Computed values

We ran r2SCAN+rVV10 on amorphous Te52Ge30Sb18 (remark: a learned potential made the glass) and found that its harmonic heat capacity (100 K) is 0.184 J/(g K), its harmonic heat capacity (150 K) is 0.205 J/(g K), its harmonic heat capacity (200 K) is 0.214 J/(g K), its harmonic heat capacity (250 K) is 0.218 J/(g K), its harmonic heat capacity (300 K) is 0.221 J/(g K) and its harmonic heat capacity (400 K) is 0.223 J/(g K).

When amorphous HfO2-ZrO2-Al2O3-Ta2O5 (molar ratio 50:36.4:9.1:4.5) is calculated with r2SCAN+rVV10 (remark: a learned potential made the glass), the harmonic heat capacity (500 K) is 0.412 J/(g K) and the harmonic heat capacity (600 K) is 0.427 J/(g K).

When amorphous Mo51W49 is calculated with r²SCAN (remark: a learned potential made the glass; some cells are partly ordered), the harmonic heat capacity (500 K) is 0.176 J/(g K) and the harmonic heat capacity (600 K) is 0.177 J/(g K).

We ran r2SCAN+rVV10 on amorphous Ge14Te34Se30S22 (remark: a learned potential made the glass) and found that its harmonic heat capacity (100 K) is 0.205 J/(g K), its harmonic heat capacity (150 K) is 0.241 J/(g K), its harmonic heat capacity (200 K) is 0.261 J/(g K), its harmonic heat capacity (250 K) is 0.272 J/(g K), its harmonic heat capacity (300 K) is 0.278 J/(g K) and its harmonic heat capacity (400 K) is 0.286 J/(g K).

When amorphous In2O3-SiO2 (molar ratio 69.5:30.5) is calculated with r2SCAN+rVV10 (remark: a learned potential made the glass), the harmonic heat capacity (500 K) is 0.459 J/(g K) and the harmonic heat capacity (600 K) is 0.475 J/(g K).

We ran r2SCAN+rVV10 on amorphous Ga12Se53S35 (remark: a learned potential made the glass) and found that its harmonic heat capacity (100 K) is 0.257 J/(g K), its harmonic heat capacity (150 K) is 0.313 J/(g K), its harmonic heat capacity (200 K) is 0.345 J/(g K), its harmonic heat capacity (250 K) is 0.364 J/(g K), its harmonic heat capacity (300 K) is 0.375 J/(g K) and its harmonic heat capacity (400 K) is 0.388 J/(g K).

When amorphous SiO2-Li2O-Al2O3 (molar ratio 70.1:19.5:10.4) is calculated with r2SCAN+rVV10 (remark: a learned potential made the glass), the harmonic heat capacity (100 K) is 0.298 J/(g K), the harmonic heat capacity (150 K) is 0.480 J/(g K), the harmonic heat capacity (200 K) is 0.632 J/(g K), the harmonic heat capacity (250 K) is 0.756 J/(g K), the harmonic heat capacity (300 K) is 0.857 J/(g K) and the harmonic heat capacity (400 K) is 1.01 J/(g K).

When amorphous Fe46Ni38Hf16 is calculated with r²SCAN (remark: a learned potential made the glass), the harmonic heat capacity (100 K) is 0.196 J/(g K), the harmonic heat capacity (150 K) is 0.253 J/(g K), the harmonic heat capacity (200 K) is 0.281 J/(g K), the harmonic heat capacity (250 K) is 0.296 J/(g K), the harmonic heat capacity (300 K) is 0.304 J/(g K) and the harmonic heat capacity (400 K) is 0.313 J/(g K).

We ran r2SCAN+rVV10 on amorphous ZrO2-doped SiO2 (20 mol% ZrO2) (remark: a learned potential made the glass; the cells have voids) and found that its harmonic heat capacity (500 K) is 0.823 J/(g K) and its harmonic heat capacity (600 K) is 0.873 J/(g K).

We ran r2SCAN+rVV10 on amorphous SnO2-Ga2O3-WO3 (molar ratio 61.5:18.3:20.1) (remark: a learned potential made the glass) and found that its harmonic heat capacity (500 K) is 0.450 J/(g K) and its harmonic heat capacity (600 K) is 0.467 J/(g K).

When amorphous C0.58H0.42 (mass density 1.526 g cm⁻³) is calculated with r2SCAN+rVV10 (remark: a learned potential made the glass), the harmonic heat capacity (500 K) is 1.73 J/(g K) and the harmonic heat capacity (600 K) is 1.98 J/(g K).

When amorphous Co67Hf20Nb13 is calculated with r²SCAN (remark: a learned potential made the glass), the harmonic heat capacity (500 K) is 0.280 J/(g K) and the harmonic heat capacity (600 K) is 0.281 J/(g K).

When amorphous Hf0.95Al0.05O0.79N0.79 is calculated with r2SCAN+rVV10 (remark: a learned potential made the glass), the harmonic heat capacity (500 K) is 0.294 J/(g K) and the harmonic heat capacity (600 K) is 0.304 J/(g K).

When amorphous HfO2-TeO2 (molar ratio 70:30) is calculated with r2SCAN+rVV10 (remark: a learned potential made the glass), the harmonic heat capacity (100 K) is 0.131 J/(g K), the harmonic heat capacity (150 K) is 0.190 J/(g K), the harmonic heat capacity (200 K) is 0.235 J/(g K), the harmonic heat capacity (250 K) is 0.269 J/(g K), the harmonic heat capacity (300 K) is 0.294 J/(g K) and the harmonic heat capacity (400 K) is 0.325 J/(g K).

We ran r2SCAN+rVV10 on amorphous Nb66Ti21Ta13 oxide (remark: a learned potential made the glass) and found that its harmonic heat capacity (500 K) is 0.559 J/(g K) and its harmonic heat capacity (600 K) is 0.580 J/(g K).

We ran r²SCAN on amorphous Fe45B29W14Mn12 (remark: a learned potential made the glass) and found that its harmonic heat capacity (100 K) is 0.171 J/(g K), its harmonic heat capacity (150 K) is 0.243 J/(g K), its harmonic heat capacity (200 K) is 0.289 J/(g K), its harmonic heat capacity (250 K) is 0.320 J/(g K), its harmonic heat capacity (300 K) is 0.341 J/(g K) and its harmonic heat capacity (400 K) is 0.366 J/(g K).

When amorphous Fe64P20Ta16 is calculated with r²SCAN (remark: a learned potential made the glass), the harmonic heat capacity (500 K) is 0.339 J/(g K) and the harmonic heat capacity (600 K) is 0.343 J/(g K).

We ran r2SCAN+rVV10 on amorphous Te56S20Sb15Se9 (remark: a learned potential made the glass) and found that its harmonic heat capacity (500 K) is 0.238 J/(g K) and its harmonic heat capacity (600 K) is 0.239 J/(g K).

When amorphous Zr0.92Hf0.08O2 is calculated with r2SCAN+rVV10 (remark: a learned potential made the glass), the harmonic heat capacity (500 K) is 0.515 J/(g K) and the harmonic heat capacity (600 K) is 0.531 J/(g K).

When amorphous Hf0.79Zr0.21O1.8N0.14 is calculated with r2SCAN+rVV10 (remark: a learned potential made the glass), the harmonic heat capacity (100 K) is 0.122 J/(g K), the harmonic heat capacity (150 K) is 0.182 J/(g K), the harmonic heat capacity (200 K) is 0.230 J/(g K), the harmonic heat capacity (250 K) is 0.265 J/(g K), the harmonic heat capacity (300 K) is 0.291 J/(g K) and the harmonic heat capacity (400 K) is 0.324 J/(g K).

We ran r2SCAN+rVV10 on amorphous Si0.65Sr0.21Al0.14O0.86N0.57 (remark: a learned potential made the glass) and found that its harmonic heat capacity (100 K) is 0.218 J/(g K), its harmonic heat capacity (150 K) is 0.342 J/(g K), its harmonic heat capacity (200 K) is 0.447 J/(g K), its harmonic heat capacity (250 K) is 0.536 J/(g K), its harmonic heat capacity (300 K) is 0.610 J/(g K) and its harmonic heat capacity (400 K) is 0.718 J/(g K).

When amorphous B0.53Si0.47O1.02N0.48 is calculated with r2SCAN+rVV10 (remark: a learned potential made the glass; the cells have voids), the harmonic heat capacity (500 K) is 1.09 J/(g K) and the harmonic heat capacity (600 K) is 1.18 J/(g K).

We ran r2SCAN+rVV10 on amorphous Te49Si31Ge20 (remark: a learned potential made the glass) and found that its harmonic heat capacity (100 K) is 0.186 J/(g K), its harmonic heat capacity (150 K) is 0.224 J/(g K), its harmonic heat capacity (200 K) is 0.246 J/(g K), its harmonic heat capacity (250 K) is 0.259 J/(g K), its harmonic heat capacity (300 K) is 0.268 J/(g K) and its harmonic heat capacity (400 K) is 0.277 J/(g K).

When amorphous In2O3-HfO2-ZrO2 (molar ratio 48.1:35.6:16.3) is calculated with r2SCAN+rVV10 (remark: a learned potential made the glass), the harmonic heat capacity (500 K) is 0.392 J/(g K) and the harmonic heat capacity (600 K) is 0.403 J/(g K).